1. CoIrP (F-43m): r²SCAN volume 12.8 A^3/atom
2. PbGeS4 (P21/c): r²SCAN crystal density 3.98 g/cc, E_hull (compound itself excluded from the hull) 94 meV atom⁻¹, atomization energy per atom 3.45 eV per atom
3. Mo3Ga3Ge2As (C2), (201) surface: r2SCAN+rVV10 γ_surf 1.81 J m⁻²
4. Hf3Ir2CuInSb2 (Imm2): r²SCAN calculated dE_g/d ln V -0.75 eV, band gap pressure coefficient 5.3 meV per GPa, calculated derivative of the smallest direct bandgap with respect to ln V -1.65 eV
5. HfPd5Pb2 (I4/mmm): r²SCAN crystal density 11.56 g/cc, atomization energy per atom 4.58 eV per atom, density of states at the Fermi level 0.306 per eV per atom
6. Ca17CuMo5ReO36 (P1): HSE calculated Eg 1.68 eV
7. hexagonal MnFeP (P-62m): r²SCAN incompressibility 189 GPa
8. ScMgGe2 (Cmcm): r²SCAN volume 19.5 A^3/atom